Al3 Cu2 Rh1 Sc3 (P$\bar{6}$2m, hexagonal) was studied in PBEsol+DMFT, where its largest lasting moment of a d shell in the paramagnet equals 0.035 μB, its largest instantaneous moment of a d shell equals 1.098 μB and its mass enhancement of the quasiparticles equals 1.007.

Within PBEsol+DMFT, Al2 Ge1 Mn1 (Cmcm, orthorhombic) (under biaxial strain of +3% in the (010) plane) is found to have a largest lasting moment of a d shell in the paramagnet of 0.367 μB, a largest instantaneous moment of a d shell of 1.917 μB and a mass enhancement of the quasiparticles of 1.367.

Ni5 Zn1 (P$\bar{6}$2m, hexagonal) was studied in PBEsol+DMFT, where its largest lasting moment of a d shell in the paramagnet equals 0.258 μB, its largest instantaneous moment of a d shell equals 1.013 μB and its mass enhancement of the quasiparticles equals 2.125.

Within PBEsol+DMFT, Co1 Pd1 Pt1 (Imm2, orthorhombic) (lattice fixed to that of CoPdNi) is found to have a largest lasting moment of a d shell in the paramagnet of 1.072 μB, a largest instantaneous moment of a d shell of 1.700 μB and a mass enhancement of the quasiparticles of 2.087.

Within PBEsol+DMFT, orthorhombic copper germanate ([001], [100] shear strain component = +3%) is found to have a largest lasting moment of a d shell in the paramagnet of 0.881 μB and a largest instantaneous moment of a d shell of 0.949 μB.

Within PBEsol+DMFT, Ca1 F6 In1 V1 (P312, trigonal) (+2% [0001] uniaxial strain) is found to have a largest lasting moment of a d shell in the paramagnet of 1.966 μB and a largest instantaneous moment of a d shell of 2.082 μB.

Cu1 Fe1 Si1 (Cmcm, orthorhombic) (at 4 GPa) was studied in PBEsol+DMFT, where its largest lasting moment of a d shell in the paramagnet equals 0.761 μB, its largest instantaneous moment of a d shell equals 1.844 μB and its mass enhancement of the quasiparticles equals 2.053.

Co2 Ru3 Si5 (R$\bar{3}$m, rhombohedral) was studied in PBEsol+DMFT, where its largest lasting moment of a d shell in the paramagnet equals 0.399 μB, its largest instantaneous moment of a d shell equals 1.395 μB and its mass enhancement of the quasiparticles equals 1.469.